Calculations on SrF2 (space group Pnma) (+3.6% shear strain between [001] and [010]) with GGA-PBE yield an energy difference ΔE with respect to the unstrained lattice of 0.386 meV per atom and a σ_shear of 0.236 GPa.
With GGA-PBE, we obtain for a freestanding sheet of tin telluride SnTe (uniaxially strained in-plane by -0.75%, normal to a shortest lattice vector) an energy difference ΔE with respect to the unstrained lattice of 0.337 meV per atom and a σ2D (uniaxial, tensile positive) of -0.239 N/m.
Calculations on Fe7Co (space group Im-3m) (-1% biaxial strain in the (001) plane) with SevenNet-l3i5 (machine-learned potential) yield an energy difference ΔE with respect to the unstrained lattice of 1.131 meV per atom and an average in-plane normal stress (+ tensile, − compressive) of -1.513 GPa.
Calculations on Mn3Ir2Al3 intermetallic (space group P-6m2) (ε_[0001] = +1%, uniaxial) with SevenNet-0 (machine-learned potential) yield an energy difference ΔE with respect to the unstrained lattice of 0.920 meV per atom and a uniaxial stress (+ tensile, − compressive) of 1.893 GPa.